- single-silanol-terminated (101) surface of α-cristobalite SiO<sub>2</sub> with a hydroxyl density of 4.9 nm⁻², etch step (*O)SiF2(CH3) + HF(g) + H2O(g) → *OH + H2O(g) + SiF3(CH3)(g) (HF breaking the last Si-O back bond, with H2O as the proton's relay), in-plane cell area of 1.63 nm²: transition-state theory on HSE06-D3(BJ)//r2SCAN+rVV10 (remark: r2SCAN+rVV10 missed its lab check on barriers; the products lie above the transition state) log10 k (k in s⁻¹, reaction from the adsorbed state, 25 °C) -5.5, log10 k (k in s⁻¹, reaction from the adsorbed state, 250 °C) 2.1, log10 k (k in s⁻¹, reaction from the adsorbed state, 600 °C) 6.2
- amorphous InGaZnO4 with 6.9 OH per nm², reaction O-H* + O-GaEt2* → (O)2GaEt* + C2H6 (later ligand exchange; following O-H* + GaEt3 → O-GaEt2* + C2H6; the grafted Ga is bonded to two O of the surface), 1.16 nm² cell: r2SCAN+rVV10 (remark: one patch of a glass that a learned potential made) transition-state interatomic distance of the H–C bond made in the reaction 1.31 angstrom, d(O–H) at the TS (bond cleaved) 1.34 angstrom, d(Ga–C) at the TS (bond cleaved) 2.19 angstrom, lower bound on the size of the imaginary frequency along the reaction coordinate at the TS 961 cm-1
- amorphous In-Zn oxide (In:Zn = 1:1), H atom (of a hydroxyl; nearest O at 0.985 and 1.91 Å; its O has In at 2.17 Å (which has 5 O), Zn at 2.18 Å (5 O), In at 2.36 Å (5 O)) at interstitial H (charge -1; as a hydroxyl; nearest metals Zn at 2.5 Å, Zn at 2.5 Å, In at 2.6 Å, In at 2.9 Å and In at 3.1 Å): LAK on r2SCAN geometries (remark: such values missed their lab check, which had only other elements; a learned potential made the glass; it may ionize in a larger cell; metals trap two of the electrons, and in HSE06 such forms are almost never as stable as charge +1; includes a lasting rearrangement of the glass) quadrupolar coupling C_Q(²H) 0.238 MHz, electric-field-gradient (EFG) asymmetry η 0.03
- β-Si3N4(0001) with 6.0 NH2 and 6.0 NH per nm², reaction N-Si(SiCl3)(NH2)2* + NH3 → N-Si(NH2)3* + SiHCl3 (co-reactant's ligand exchange; following N-H* + Si2Cl6 → N-Si(SiCl3)Cl2* + HCl and then N-Si(SiCl3)Cl2* + NH3 → N-Si(SiCl3)Cl(NH2)* + HCl and then N-Si(SiCl3)Cl(NH2)* + NH3 → N-Si(SiCl3)(NH2)2* + HCl; the grafted Si is bonded to one NH of the surface; SiCl3 = trichlorosilyl), 1.50 nm² cell: r2SCAN+rVV10 post-reaction bond distance R(Si-N) of the newly formed bond 1.71 angstrom
- diamond cubic Si (space group Fd-3m), As on Si's site next to interstitial F, net spin 0 μB at charge +2 and 1 μB at charge +1: HSE06 + one-dimensional multiphonon theory (remark: one charge is never the lowest (negative U); the pair isn't bound at some charges; such values missed their lab check badly, and real capture can be far faster) σ<sub>p</sub>(T = 300 K) for direct multiphonon capture of a hole at a defect of charge +1 7.6e-19 cm², σ<sub>p</sub>(T = 150 K) for direct multiphonon capture of a hole at a defect of charge +1 2.5e-20 cm², σ<sub>p</sub>(T = 450 K) for direct multiphonon capture of a hole at a defect of charge +1 3.5e-18 cm², direct multiphonon hole capture coefficient at 300 K for the defect in charge state +1 1.2e-11 cm³/s, E<sub>a</sub> of the hole-capture cross-section σ<sub>p</sub>(T) around 300 K (initial charge state q = +1) 0.11 eV
- germanium (space group Fd-3m), O interstitial at the (111) coherent twin boundary, q = 0, with respect to the lowest-energy site in the bulk: PBEsol on rescaled r2SCAN geometries (VASP) (remark: not checked against measurements) segregation energy at a site with 2 germanium neighbours, 0.0 Å from the fault centre -0.093 eV
- 4H-silicon carbide, interstitial O atom next to an Al atom occupying a Si lattice site, 4H polytype, charge +1, Cs symmetry, local vibrational mode: the 2nd highest of 4, mostly of atoms other than the defect's O and Al: HSE06 at r2SCAN's lattice (remark: may lie within the host's longitudinal optical band) ω<sub>harm</sub> 983 cm-1
- As dangling bond (backed by two Ga) with added NH2 near the interface of Al2O3 on As-terminated GaAs(001), 0.7 Å deep in GaAs, interface 1, top As-terminated GaAs(001)/Al<sub>2</sub>O<sub>3</sub> interface: r2SCAN (remark: one site in one model; the site was built around H, so may be tight; a lower structure may be missing; the passivant also bonds to other atoms; a nearby site is lower; a lower state of another sort isn't counted; not checked against measurements) NH<sub>2</sub> binding energy (positive = bound) vs. the free radical, charge state 0 before and after 2.77 eV, binding energy of NH<sub>2</sub> (positive for bound) referenced to the free NH<sub>2</sub> radical, E<sub>F</sub> at the valence-band maximum of GaAs 2.03 eV, E<sub>bind</sub> (gas-phase NH<sub>2</sub> radical reference, >0 = bound), E<sub>F</sub> at midgap of GaAs 2.46 eV, binding energy (positive if bound) relative to a free NH<sub>2</sub> radical, Fermi level at the CBM of GaAs 2.38 eV